Simulation summary

Crystal & Symmetry & Case & Functional & Remark & Result \\
\hline
Ge–Ge oxidation by H$_2$O$_2$(aq) in the GeH$_2$(GeH$_3$)-GeH$_3$ cluster model of Ge & - & 2 additional explicit water molecules, 1 M etchant, single-step oxidation & r2SCAN-D4/SMD//B3LYP-D4 & this method missed its lab check; another saddle is lower in this method; ωB97M-V's barriers for Ge and SiGe are far above those from measured etch rates & Gibbs energy of activation at 25 °C taken as the largest increase from the reactants or any preceding minimum 138.8 kJ mol⁻¹; log₁₀(k$_{TST}$/s⁻¹) per bond (25 °C, [etchant] = 1 M) -11.5 \\
bond-breaking step SiCl$_2$CH$_3$* → CH$_3$* + SiCl$_2$* on the Mo/Si-terminated (110) slab of tetragonal MoSi$_2$ & - & - & rev-vdW-DF2 & not checked against measurements & reaction energy with each species adsorbed separately 0.64 eV \\
diamond-cubic Ge & Fd-3m & Co on Ge's site, at the measured lattice, charge 0, spin 1/2, about C3v symmetry, nucleus: Ge with 1 Co at 2.38 Å and 3 Ge at 2.44 to 2.47 Å, 2.38 Å from the atom with the most spin, mean of 3 alike & DFT-HSE06 & may be spin-contaminated & Voronoi spin population of the atom -0.120 electrons; net s-electron spin within the atom's projector augmented-wave sphere -0.005 electrons; p-orbital spin population in the atom's PAW sphere -0.091 electrons; d-orbital spin population in the atom's PAW sphere 0.001 electrons \\
OH-terminated SiO$_2$(101) (α-cristobalite, single silanols, 4.9 OH nm⁻²) & - & etch step (*NH)Si(CH3)3 + HCl(g) → *NH2 + SiCl(CH3)3(g) (HCl breaking the last Si-N back bond), simulation cell of 1.63 nm² & HSE06-D3(BJ)//r2SCAN+rVV10 & r2SCAN+rVV10 missed its lab check on barriers; a higher saddle may lie on the way; the saddle covers only a later part of the step; the saddle covers only part of the step & activation energy of the reverse reaction starting from the adsorbed products 0.96 eV \\